DFT results

Task: estimate the r²SCAN result for 4H-SiC (P63mc) at a substitutional S doping level of 7.6×10²⁰/cm³ (1.56% of C lattice sites) (periodic array of neutral dopants, site beside 4 Si (hexagonal), at the undoped r2SCAN lattice, lowest competing form, site symmetry 3m) (remark: not checked against measurements).
Answer: energy relative to the preferred form with site symmetry m 0.19 eV, average distance from S to its nearest neighbors 2.204 Å, min. NN distance of S 2.187 Å, largest distance from S to a nearest neighbor 2.210 Å and displacement Δr of S relative to the host lattice site 0.02 Å

Task: estimate the r²SCAN result for heavily doped InGaZnO4 (R3m) in which 1.4×10²¹ boron atoms per cm³ replace 11.1% of the gallium atoms (crystal with Ga and Zn in separate layers, periodic array of neutral dopants, at the undoped r2SCAN lattice, a competing form, site symmetry m) (remark: not checked against measurements).
Answer: energy relative to the preferred form with site symmetry m 0.25 eV, average distance from B to its nearest neighbors 1.779 Å, min. NN distance of B 1.506 Å, largest distance from B to a nearest neighbor 2.736 Å and displacement Δr of B relative to the host lattice site 0.48 Å